First-principles data

TiPdP8 (P-31c); r²SCAN; ΔH_f -0.39 eV per atom
RbNi4O8 (#12); r2SCAN+rVV10; ΔH_f -1.16 eV per atom
Ge2SeI2 (#166); r2SCAN+rVV10; ΔH_f -0.24 eV per atom
gallium borate (#182); r²SCAN; ΔH_f -2.26 eV per atom
La(CN2)Cl (#11); r2SCAN+rVV10; ΔH_f -1.53 eV per atom
silicon carbide (#8); PBE; ΔH_f 0.09 eV per atom [measured: SiC (3C, F-43m): formation enthalpy = -0.347 eV/atom (300 K)]
SrCu9Sn4 (#140); r²SCAN; ΔH_f -0.15 eV per atom
WReB4 (#25); r²SCAN; ΔH_f -0.37 eV per atom
Mg2Ni6B (#123); r²SCAN; ΔH_f -0.20 eV per atom
vanadium(II) fluoride (#149); r2SCAN+rVV10; ΔH_f -2.97 eV per atom
Li2SmTl4 (Pmma); r²SCAN; ΔH_f -0.28 eV per atom
SbBO3 (#19); r2SCAN+rVV10; ΔH_f -1.97 eV per atom
copper iron selenide (#33); r2SCAN+rVV10; ΔH_f -0.33 eV per atom
LiCo2O4 (#141); HSE06; ΔH_f -1.40 eV per atom
Fe4CuAl8 (#139); r²SCAN; ΔH_f -0.25 eV per atom
LiMnCrF6 (#113); r2SCAN+U; ΔH_f -3.04 eV per atom
D88 Zr5Si3; PBE; ΔH_f -0.83 eV per atom [measured: formation enthalpy = -146.7 kcal/mol, or -0.7952 eV/atom (298 K)]
Al3V(OH)12 (#1); r²SCAN; ΔH_f -1.79 eV per atom
ThNiP2 (#129); r²SCAN; ΔH_f -1.10 eV per atom
LuPtGe (#62); r²SCAN; ΔH_f -1.18 eV per atom
Sr2BeCrN4 (Cmc21); r²SCAN; ΔH_f -1.07 eV per atom
OsTa3S6 (#182); r²SCAN; ΔH_f -1.05 eV per atom
Rb2SrWO5 (#63); r²SCAN; ΔH_f -2.45 eV per atom
Cu2Zn2Al4Te9 (#5); r2SCAN+rVV10; ΔH_f -0.47 eV per atom
BaLaON (P21/c); PBE; ΔH_f -1.84 eV per atom
Li4Fe5(PO4)6 (Pc); r2SCAN+U; ΔH_f -2.32 eV per atom
SrP2N4 (#182); r²SCAN; ΔH_f -1.00 eV per atom
V2Fe3IrBe2 (#224); r²SCAN; ΔH_f -0.19 eV per atom
LiAg2SbS3 (#9); r2SCAN+rVV10; ΔH_f -0.44 eV per atom
Fe4V3O13 (#160); r2SCAN+U; ΔH_f -1.89 eV per atom
Na3Mn2Sb3O12 (P1); r2SCAN+U; ΔH_f -1.88 eV per atom
ZnSc2S4 (Fd-3m); r²SCAN; ΔH_f -1.85 eV per atom